DFT results

optPBE-vdW gives the (001) surface of SrNi2Ga2 (space group Fddd) (9.4 Å film) (remark: doubtful: it includes the strain energy of another functional's geometry) a surface energy per unit area of 1.34 J m⁻².
PBEsol gives the (1 1 0) facet of HfIr₈ (space group I4/mmm, no. 139) (11.6 Å thick) a surface energy per unit area of 3.16 J m⁻².
r2SCAN predicts that the (010) surface of HfTiMo2N4 (space group C2/m) (4.3 Å film) has a surface energy per unit area of 2.55 J m⁻².
r2SCAN predicts that the (101̄0) facet of ScAuIn (space group P6̄2m, no. 189) (17.6 Å thick) has a surface energy per unit area of 1.41 J m⁻².
PBEsol gives the (0 1 0) facet of ordered Cd₀.₅Zn₀.₅O (space group Pna2₁, no. 33) (3.4 Å thick) (remark: doubtful: this method may have relaxed the cell to another structure than the given one) a surface energy per unit area of 0.81 J m⁻².
HSE06 gives the (1 1 0) facet of AuGeP₂ (space group I4̄2d, no. 122) (9.8 Å thick) (remark: doubtful: it includes the strain energy of another functional's geometry) a surface energy per unit area of 0.52 J m⁻².
r2SCAN+rVV10 predicts that the (1 1 0) facet of Ag₂PdO₂ (space group C2/m, no. 12) (5.6 Å thick) (remark: doubtful: it includes the strain energy of another functional's geometry) has a surface energy per unit area of 1.56 J m⁻².
PET-MAD-S 1.6 (machine-learned potential) predicts that the (10-10) surface of MgRuAs (space group P-62m) (11.6 Å film) has a surface energy per unit area of 1.48 J m⁻².
PET-OMat-S (machine-learned potential) gives the (1 0 0) facet of V₅Ir (space group Cmmm, no. 65) (8.5 Å thick) a surface energy per unit area of 2.77 J m⁻².
r2SCAN+D3(BJ)-ATM gives the (100) surface of Ag3Cu (space group P4/nmm) (8.5 Å film) a surface energy per unit area of 1.42 J m⁻².
PBEsol gives the (1 0 0) facet of Sr₂TiPtO₆ (space group I4/m, no. 87) (11.0 Å thick) a surface energy per unit area of 1.32 J m⁻².
PBEsol gives the (1 1 0) facet of TiAu₂Cu (space group P4/mmm, no. 123) (6.3 Å thick) a surface energy per unit area of 1.51 J m⁻².